Calculated properties

rutile SnO2 (P42/mnm), Al on Sn's site next to In on Sn's site, charge -1, spin 1/2, about Cs symmetry, nucleus: Sn with 6 O at 2.05 to 2.07 Å, 4.83 Å from the atom with the most spin / HSE06 hybrid DFT (remark: the isotropic part lacks core polarization) / ¹¹⁹Sn isotropic hyperfine parameter: 11.7 MHz / axial component b of the tin-119 hyperfine tensor (A∥ = A_iso + 2b): 0.41 MHz